DFT results

SiO2 (P3_121) (trigonal α-quartz lattice, stretched along [10-10], other strains unconstrained) was studied in PBEsol, where its true tensile stress σ at ε = 1% equals 0.67 GPa, its true tensile stress σ at ε = 2.5% equals 1.61 GPa, its true tensile stress σ at ε = 5% equals 3.45 GPa, its true tensile stress σ at ε = 7.5% equals 6.01 GPa, its true tensile stress σ at ε = 8.8% equals 7.67 GPa and its true tensile stress σ at ε = 10% equals 9.42 GPa.
Within HSE06 (partly with r2SCAN force constants) + T-matrix and Boltzmann transport, an interstitial F atom in diamond cubic Si (defect charge -1, carrier-phonon scattering not included) (remark: the same calculation in r2SCAN missed its lab check on dopants that give free carriers) is found to have a threshold defect concentration (10% decrease in lattice thermal conductivity κ_lat, 300 K) of 1e+19 per cm³ and a threshold defect concentration (50% decrease in lattice thermal conductivity κ_lat, 300 K) of 2.8e+20 per cm³.
Within ωB97M-V//ωB97X-D3(BJ), gaseous Mo(CO)3(NH3) (name: amminetricarbonylmolybdenum) is found to have a weight of Mo-centered 4d orbitals in the vertical-ionization hole orbital of 69 %, a weight of O-centered 2p orbitals in the vertical-ionization hole orbital of 18 %, a weight of C-centered 2p orbitals in the vertical-ionization hole orbital of 10 % and a r.m.s. radius of the orbital that loses an electron on vertical ionisation of 1.7 angstrom.
The reaction NH3 → NH2* + H* on bare Ru(0001) surface (1.01 nm² surface unit cell, gas-phase pressure of 10 Pa) was studied in transition-state theory on rev-vdW-DF2//r2SCAN+rVV10 (remark: this method missed its lab check on sticking probabilities; assumes that the H is carried off), where its log₁₀ of the net reaction rate per surface site (s⁻¹) at 150 °C, side reactions ignored equals -0.1, its log₁₀ of the net reaction rate per surface site (s⁻¹) at 250 °C, side reactions ignored equals 1.6, its log₁₀ of the net reaction rate per surface site (s⁻¹) at 350 °C, side reactions ignored equals 1.6 and its log₁₀ of the net reaction rate per surface site (s⁻¹) at 450 °C, side reactions ignored equals 1.6.
Within ωB97M-V/SMD//B3LYP-D4, the aqueous cleavage of the Ge-O bond of GeF3-OGe(OH)3 (a cluster model of GeO2) by H2O2 (keeping its O-O bond) (3 further explicit waters, etchant at 1 mol/L, associative path) (remark: this method missed its lab check) is found to have a Gibbs free energy of the reactant complex relative to the separated reactants at 25 °C of 26.6 kJ mol⁻¹, a ΔG of the first intermediate (adduct) vs. separated reactants at 25 °C of -4.7 kJ mol⁻¹, a G(INT2, adduct) − G(separated reactants) at 25 °C of -8.8 kJ mol⁻¹, a free energy of the Ge–O bond-forming transition state TS3 relative to the isolated reactants at 25 °C of -2.0 kJ mol⁻¹, a free energy of adduct intermediate IM3 with respect to the isolated reactants at 25 °C of -16.4 kJ mol⁻¹ and a Gibbs free energy change from the separated reactants to the fourth intermediate (an adduct) at 25 °C of -36.6 kJ mol⁻¹.
Within r²SCAN, a Ga atom (neighbours O at 1.84, 1.85, 1.90 and 2.00 Å; nearest metal In at 3.03 Å; 1.97 Å from the defect) at an O vacancy (charge +1; the missing O was bonded to 1 In and 2 Ga; nearest metals Ga at 2.0 Å, In at 2.1 Å, Ga at 2.6 Å, Ga at 2.9 Å and In at 3.6 Å) in amorphous In-Ga oxide (In:Ga = 2:1) (remark: not checked against measurements; a learned potential made the glass; the structure isn't a minimum in HSE06; it may ionize in a larger cell; this method's Ga and In couplings were 30 to 70% too small in two measured radicals; the isotropic part lacks core polarization; this form is never the stable one in HSE06) is found to have a ⁶⁹Ga isotropic HFC constant of 531 MHz, a principal value of A(⁶⁹Ga) with the smallest magnitude of 511 MHz, an intermediate-magnitude principal component of the gallium-69 hyperfine interaction of 516 MHz and a principal value of A(⁶⁹Ga) with the largest magnitude of 566 MHz.
An N atom (bonded to H, C and N; donating an H bond to O) of intact adsorbed 1,2,4-triazole on amorphous Al2O3 surface at a coverage of 7.2 OH per nm² (0.90 nm⁻² coverage) was studied in r2SCAN on r2SCAN+rVV10 geometries (remark: one small patch, and a learned potential made the glass; the surface is metastable, as it has a lower form), where its net Bader charge of the nitrogen atom in the ground state equals -0.90 e, its net Bader charge of the core-ionized nitrogen atom, core-hole charge included equals -0.95 e and its increase in the adsorbate's Bader electron population with the core hole (an overestimate of the charge transfer) equals 0.13.
Within r2SCAN+rVV10, tetragonal (P42/nmc) Hf0.5Zr0.5O2 with uncompensated O vacancies on 3.12% of the O sites (unstressed, disorder represented by a single Hf16Zr16O62 quasirandom cell) is found to have an average AIM (Bader) charge of Hf of 2.73 e, an average AIM (Bader) charge of Zr of 2.56 e and an average AIM (Bader) charge of O of -1.36 e.
A Ga atom (in Cl2Ga; bonded to 2 Cl, and to 2 Ir of the surface) of reacted GaCl3 (split into Cl2Ga (on Ir) and Cl (on Ir)) on pristine Ir(111) (0.98 nm⁻² coverage) was studied in RPBE ΔSCF on r2SCAN+rVV10 geometries (remark: its lab check passed, but had no case like this; its calibration, in a metal, may not carry over; other products may be lower), where its Ga 2p3/2 BE (vs. EF, one-point calibration to experiment) equals 1116.48 eV.
Within transition-state theory on r2SCAN+rVV10, MoF6 adsorbed on beta-Si3N4 (0001) with 6.0 OH and 6.0 NH groups per nm² (slab cell with a surface area of 1.50 nm²) (remark: not checked against measurements; includes a surface proton's move; the slab has a lower form) is found to have an Arrhenius activation energy Ea,des for desorption of the intact molecule, T = 250 °C of 0.65 eV, a log10(A_des / s⁻¹) for molecular desorption at 250 °C of 17.0, a log10 of the rate coefficient for molecular desorption in s⁻¹ at 150 °C of 9.2, a log10 of the rate coefficient for molecular desorption in s⁻¹ at 250 °C of 10.7, a log10 of the rate coefficient for molecular desorption in s⁻¹ at 350 °C of 11.7 and a log10 of the rate coefficient for molecular desorption in s⁻¹ at 450 °C of 12.4.
a freestanding (001)-oriented monoclinic HfO2 (P21/c) thin film with a thickness of 6 cation layers (NH3 coverage of 1 per 26 Å² on each side) was studied in one-shot HSE06 on r2SCAN+rVV10 orbitals and geometries (remark: not checked against measurements), where its γ_surf (mean of both faces, relative to the crystal and free NH3 at 0 K) equals 0.84 J m⁻², its energy with respect to the bulk monoclinic (P21/c) phase and isolated NH3 at 0 K equals 230.1 meV per cation and its reaction energy per NH3 taken up by the bare film (negative if exothermic) equals -1.280 eV.
gaseous CF3CFCF2OCFCF2 was studied in ωB97M-V//ωB97X-D3(BJ) (remark: not checked against measurements; a ground state's spin is unsure), where its IE_ad (rearranged cation structure) equals 9.00 eV.
O vacancy with 2 added H atoms near the amorphous HfO2/amorphous InGaZn4O7 interface (1.0 Å deep in a-HfO2, measured from interface 1) was studied in HISS (remark: one site in one model; shallow levels aren't counted; the passivant doesn't stay bonded at the defect; the defect moves or rebonds away from this site; its depth differs with its charge), where its lowest-formation-energy charge state across the whole amorphous InGaZn4O7 band gap equals 4 e.
an isolated system of one neutral bromine atom and one neutral lead atom (lowest unrestricted SCF solution located) was studied in scalar-relativistic r2SCAN, where its expectation value of the total spin-squared operator S² at r = 2.4 Å equals 0.75.
Within r2SCAN-D4//ωB97X-D3(BJ), the unimolecular decomposition of CH2ClI(g) to CHClI(g) and H(g) (remark: not checked against measurements) is found to have a dissociation energy at 0 K of 3.83 eV.
Within ωB97M-V//ωB97X-D3(BJ), the unimolecular decomposition of OsCl3(g) to OsCl2(g) and Cl(g) (remark: not checked against measurements) is found to have a dissociation energy at 0 K of 2.94 eV.